Computed values

At the PBEsol level, Ti2W3 in R-3m, No. 166 shows a volume of 15.6 Å³ per atom.